Simulation summary

## NaCuSe (P6₃/mmc)
PBEsol results
remark: doubtful: the gap is so narrow that the bands may be inverted
hole mass (harmonic mean over directions): 0.110 m_e

## In₂PAs (C2/m)
r²SCAN results
hole mass (harmonic mean over directions): 0.111 m_e